DFT results

Q: What does HSE06 on r2SCAN geometries give for an O atom (neighbours Ga at 1.82 Å (which has 3 O), Ga at 1.88 Å (4 O), In at 2.21 Å (5 O); 2.78 Å from the defect) at an O vacancy (charge +1; the missing O was bonded to 2 In and 1 Ga; nearest metals Ga at 1.9 Å, In at 2.0 Å, In at 2.5 Å, Ga at 3.3 Å and In at 3.7 Å) in amorphous InGaZnO4 of low density (4.75 g/cm³) (remark: not checked against measurements; a learned potential made the glass; this form is never the stable one in HSE06)?
A: The ¹⁷O isotropic hyperfine coupling constant is -34.2 MHz, the smallest-magnitude principal value of the ¹⁷O hyperfine tensor is -21.9 MHz, the ¹⁷O hyperfine principal value (intermediate in magnitude) is -22.7 MHz and the largest-magnitude ¹⁷O A-tensor principal component is -58.1 MHz.